Computed values

Compound & Symmetry & System & Theory & Remark & Result \\
\hline
intermetallic TiAgCuAl & P4mm & - & DFT (PBEsol) & - & volume 14.8 Å³ per atom \\
CoNi2Cu5 & R3m & (11-20) surface, 6.2 Å film & DFT (r2SCAN) & - & magnetic moment 0.42 μB per atom \\
α-TiCr2 & - & substitutional vanadium on the chromium site, sublattice concentration 1/16 & r²SCAN-L & doubtful: it includes the strain energy of another functional's geometry & substitution energy 0.06 eV \\
ordered Cd0.75Zn0.25Te & Pmc2_1 & V_Te⁰ (site 4 of 4), 32 atoms per supercell & CAM-B3LYP+SOC & - & computed widest gap near the Fermi level 3.607 eV; computed gap between filled and empty levels 3.607 eV \\
Ta2WB2 & P4/mbm & (100) surface, 9.1 Å film & AM05 & - & work function 3.77 eV \\
(001)-oriented intermetallic V3Cr2 surface & I4/mmm & d_slab = 14.5 Å & BEEF-vdW & - & work function 4.10 eV \\
titanium cobalt silicide TiCo6Si6 & P-31m & Sb_Si (site 1 of 3), sublattice concentration 1/18 & hybrid DFT (HSE06) & doubtful: the cells may be in different spin or electronic states, so their differences needn't come from the stated change & spin polarisation near the Fermi level -3.60 %; net spin moment of the cell 2.739 μB \\
Sc2In3GaN6 & C2/m & neutral N vacancy (next to 1 Ga, 4 In and 1 Sc), 36-atom cell, from the pure elements & DFT (PBEsol) & - & formation energy 1.64 eV \\
minium (lead tetroxide) & - & Se_O (site 2 of 2), sublattice concentration 1/16 & DFT (PBEsol) & - & substitution energy 2.09 eV \\
intermetallic CoAg4Al3 & Pmm2 & - & DFT (PBEsol) & - & lattice constant a 2.958 Å; lattice constant b 7.089 Å; lattice constant c 5.785 Å \\
Mn6CN2 & P-31m & P_N, sublattice concentration 1/6 & r²SCAN+rVV10 & - & substitution energy 1.49 eV \\
calcium iron oxide Ca4FeO5 & I4/m & (100) face, d_slab = 7.3 Å & hybrid DFT (HSE06) & - & computed band gap 1.91 eV \\
(001)-oriented thallium(I) astatide surface & Fm-3m & d_slab = 7.0 Å & PBEsol+SOC & - & ionization energy 4.59 eV \\
(100)-oriented intermetallic TaNb2Ru5 surface & Pbam & d_slab = 8.1 Å & r²SCAN+SOC & - & density of states within about 0.2 eV of the Fermi level 0.756 states/eV per atom \\
rubidium sodium copper phosphide RbNaCuP & P2_1/m & - & DFT (r2SCAN) & - & shear modulus (Hill average) 11.26 GPa; Young's modulus (Hill average) 28.32 GPa; Poisson's ratio (Hill average) 0.258; longitudinal speed of sound in a polycrystal 3.264 km/s; transverse speed of sound in a polycrystal 1.865 km/s; elastic Debye temperature 208.2 K \\
Sc3Ru2Co & Cmmm & (010) surface, 19.9 Å film & BEEF-vdW & - & density of states within about 0.2 eV of the Fermi level 0.741 states/eV per atom \\
Sr4TaNb3O14 & Amm2 & - & DFT (PBEsol) & doubtful: the cell and its end members may not have kept one structure & energy of mixing from Sr2Ta2O7 and Sr2Nb2O7 in the Cmcm structure -0.649 meV/atom \\
zirconium nickel germanide ZrNi3Ge2 & P6_3/mmc & (10-10) face, d_slab = 3.4 Å & r²SCAN+rVV10 & doubtful: it includes the strain energy of another functional's geometry & surface energy 2.05 J/m² \\
HfZr2S4Se2 & P3m1 & Lu_Hf, sublattice concentration 1/4 & r²SCAN+D3(BJ)-ATM & doubtful & net spin moment of the cell 0.000 μB; largest spin moment on one atom 0.000 μB \\
HfSnPtS2Se4 & Cm & - & MACE-MPA-0+D3(BJ) (machine-learned potential) & - & shear modulus (Hill average) 20.68 GPa; Young's modulus (Hill average) 52.82 GPa; highest zone-centre vibration of the computed cell 306.9 cm⁻¹; energy of mixing from Sn2PtS2Se4 and Hf2PtS2Se4 in the Cm structure 3.067 meV/atom; Poisson's ratio (Hill average) 0.277 \\
(11-20)-oriented PbCd2STe2 surface & P3m1 & d_slab = 9.3 Å & hybrid DFT (HSE06) & - & computed band gap 2.37 eV \\
manganese metal & Fm-3m & Cr_Mn, sublattice concentration 1/27 & DFT (r2SCAN) & - & density of states within about 0.4 eV of the Fermi level 1.306 states/eV per atom \\
(010)-oriented manganese tetraboride surface & Pnnm & d_slab = 8.0 Å & hybrid DFT (HSE06) & doubtful: it includes the strain energy of another functional's geometry & surface energy 4.11 J/m² \\
indium gallium telluride InGa2Te3 & - & two-dimensional (2D) nanosheet & DFT (PBEsol) & - & electron affinity 3.61 eV \\
intermetallic PdAg5 & Cmmm & - & vdW-DF2 & - & computed band gap 0.00 eV \\
(10-10)-oriented Ga3N2P surface & P31m & d_slab = 5.1 Å & GAM & - & electron affinity 4.42 eV \\
intermetallic Zr2VNi3 & R-3m & Zr_V⁰, 24 atoms per supercell & DFT (LDA) & - & density of states within about 0.4 eV of the Fermi level 1.209 states/eV per atom \\
ruthenium silicide Ru2Si & Pnma & Cd_Ru (site 2 of 2), sublattice concentration 1/16 & hybrid DFT (HSE06) & - & density of states within about 0.4 eV of the Fermi level 0.448 states/eV per atom \\
strontium calcium indium nitride Sr2CaInN & P4/mmm & Pb_Sr, sublattice concentration 1/16 & DFT (PBEsol) & - & density of states within about 0.4 eV of the Fermi level 0.791 states/eV per atom \\
D019 MoIr3 & - & Lu_Mo, sublattice concentration 1/6 & DFT (r2SCAN) & - & substitution energy -1.19 eV \\
La6NSe3S2 & C2/m & S_i⁰, 36 atoms per supercell & DFT (r2SCAN) & - & density of states within about 0.4 eV of the Fermi level 0.395 states/eV per atom \\
UIr3 & Pm-3m & (111) surface, 11.6 Å film & hybrid DFT (HSE06) & - & work function 4.26 eV \\